With HSE06@PBE, we obtain for CsRbSnBr2Cl4 (I-4m2) (+1.5% shear strain between [100] and [001]) a calculated band gap of 3.18 eV.
With HSE, we obtain for monoclinic VInSe4 (P21/c) (ferromagnetic order) a total magnetic moment per atom of 0.34 Bohr magnetons per atom.
Calculations on cubic BiCeBaNaO6 (F-43m) with MACE-MPA-0 (machine-learned potential) yield a volume of 16.4 Å³ per atom.
With HSE, we obtain for cubic Cs4I3Br (Im-3m) (at 3 GPa) a calculated minimum direct band gap of 4.819 eV.
With GGA-PBE, we obtain for rhombohedral SiGe (R-3m) a mass density of 3.806 g/cm^3, a mean NN distance of 2.415 Å, an a of 3.960 Å, a unit-cell parameter c of 19.42 Å and a Si-site bond length averaged over the 4 nearest neighbours of 2.410 Å.
Calculations on trigonal K2Ge2CS (P3m1) with LDA yield a mean density of states in a window of roughly ±0.2 eV centred on EF of 0.596 states/eV per atom.
With EAM (force field), we obtain for TiCoPtCu (Pmmm) (remark: doubtful: it relaxed to a cell whose proportions differ from the given one's by over 8%) a wavenumber of the lowest-lying optical phonon at the Brillouin zone centre (negative if imaginary) of 136.4 1/cm.
Calculations on tetragonal Al2NiPt (P4/mmm) with GGA-PBEsol (remark: without LO-TO splitting) yield a highest Γ-point phonon frequency of 385 1/cm.
Calculations on 8H-SiC ((0001) in-plane biaxial strain of -0.8%) with HSE06@PBE yield a calculated band gap of 2.65 eV. In the lab, unstrained SiC (8H, P63mc) shows a band gap of 2.86 eV (indirect, exciton gap).
Calculations on Mn3NiO (P4/mmm) with GGA-PBEsol yield a mass density of 7.418 g/cm^3, a mean NN distance of 2.031 Å, an a of 3.727 Å, a unit-cell parameter c of 3.859 Å and an O-site bond length averaged over the 6 nearest neighbours of 1.886 Å.
Calculations on cubic Ga4Fe (Im-3m) with PBE+rVV10L (remark: doubtful) yield a frequency of the highest optical mode at Γ in the computed cell of 329.9 1/cm, a Poisson's ratio (Voigt–Reuss–Hill average) of 0.271, an isotropic aggregate VP of 5.080 km/s, a transverse sound velocity vt of the polycrystalline aggregate of 2.846 km/s and a θD^el of 367.4 K.
With PET-MAD-S 1.6 (machine-learned potential), we obtain for rhombohedral Nb5ZrN6 (R32) ((10-10) in-plane biaxial strain of +4.5%) a volume of 11.7 Å³ per atom.